Calculated properties

We ran r2SCAN+rVV10 on a 90° (011) domain wall with head-to-tail polarization in ferroelectric Pca2_1 Hf0.75Zr0.25O2 (a twin that exchanges b and c, by the operation (a,c,b), cations ordered with one Zr in each 12-atom cell) and found that its ⟨d(Zr)⟩ in the domain interior is 2.158 angstrom, its ⟨d(Hf)⟩ in the domain interior is 2.143 angstrom, its avg. Zr bond length, DW region is 2.158 angstrom, its avg. Hf bond length, DW region is 2.149 angstrom, its average Hf bond length in the activated state for wall propagation is 2.153 angstrom and its average Zr bond length in the activated state for wall propagation is 2.157 angstrom. When the 180° (010) wall between ferroelectric domains of Pca21 orthorhombic ZrO2 (tetragonal displacement pattern conserved, polar layers translated by 1/2 unit cell, (ε_a, ε_b) = (+3%, 0%) perpendicular to P) is calculated with r2SCAN+rVV10, the ⟨d(Zr)⟩ in the domain interior is 2.177 angstrom, the avg. Zr bond length, DW region is 2.218 angstrom and the average Zr bond length in the activated state for wall propagation is 2.164 angstrom.